DFT (r2SCAN) predicts that MgH2 (space group Pnma) has a Vzz(Mg) of 0.31 ×10²¹ V/m², a ηQ(Mg) of 0.67, a magnitude of the Mg quadrupole coupling constant of 1.48 MHz and a highest zero-field quadrupole resonance frequency of the Mg nuclei of 0.412 MHz. DFT (r2SCAN) gives Y3PdCu2Al3 (space group P-62m) a Vzz(Y) of 0.34 ×10²¹ V/m², a ηQ(Y) of 0.45, a Vzz(Pd) of -4.11 ×10²¹ V/m², a ηQ(Pd) of 0.00, a magnitude of the Pd quadrupole coupling constant of 65.6 MHz and a highest zero-field quadrupole resonance frequency of the Pd nuclei of 19.7 MHz. DFT (r2SCAN) gives MgMn6Si6 (space group P6/mmm) a Vzz(Mg) of -0.60 ×10²¹ V/m², a ηQ(Mg) of 0.00, a magnitude of the Mg quadrupole coupling constant of 2.89 MHz, a highest zero-field quadrupole resonance frequency of the Mg nuclei of 0.867 MHz, a Vzz(Mn) of -6.68 ×10²¹ V/m² and a ηQ(Mn) of 0.64. r2SCAN+U gives BiMn2PtO8 (space group Cmmm) a Vzz(Bi) of 28.9 ×10²¹ V/m², a ηQ(Bi) of 0.47, a magnitude of the Bi quadrupole coupling constant of 295 MHz, a highest zero-field quadrupole resonance frequency of the Bi nuclei of 48.2 MHz, a Vzz(Mn) of -1.82 ×10²¹ V/m² and a ηQ(Mn) of 0.18. r2SCAN+U predicts that BaCu(SO4)2 (space group P-1) has a Vzz(Ba) of 7.78 ×10²¹ V/m², a ηQ(Ba) of 0.20, a magnitude of the Ba quadrupole coupling constant of 44.4 MHz, a highest zero-field quadrupole resonance frequency of the Ba nuclei of 22.4 MHz, a Vzz(Cu) of -23.9 ×10²¹ V/m² and a ηQ(Cu) of 0.11. DFT (r2SCAN) predicts that BaNiIn (space group C2/m) has a Vzz(Ba) of -5.24 ×10²¹ V/m², a ηQ(Ba) of 0.20, a magnitude of the Ba quadrupole coupling constant of 29.9 MHz, a highest zero-field quadrupole resonance frequency of the Ba nuclei of 15.0 MHz, a Vzz(Ni) of 2.78 ×10²¹ V/m² and a ηQ(Ni) of 0.03. DFT (r2SCAN) gives LaMgCu5 (space group Pnma) a Vzz(La) of 4.17 ×10²¹ V/m², a ηQ(La) of 0.14, a magnitude of the La quadrupole coupling constant of 20.8 MHz, a highest zero-field quadrupole resonance frequency of the La nuclei of 4.44 MHz, a Vzz(Mg) of -0.28 ×10²¹ V/m² and a ηQ(Mg) of 0.79. DFT (r2SCAN) gives VO(PO4) (space group P42/mbc) a Vzz(V) of 1.99 ×10²¹ V/m², a ηQ(V) of 0.24, a magnitude of the V quadrupole coupling constant of 2.50 MHz and a highest zero-field quadrupole resonance frequency of the V nuclei of 0.533 MHz.